{"formula": "MgNb2Be2Ge2", "sg": "Immm", "xc": "PBEsol", "bulk modulus B_0 [GPa]": 129}